Within HSE06 hybrid DFT, a Mg dopant on a Hf site (Mg_{Hf}) in ferroelectric orthorhombic HfO2 is found to have a metastable (−2/−1) level relative to the valence band maximum of 1.10 eV and a metastable (−2/−1) level's depth below the conduction band minimum of 4.98 eV.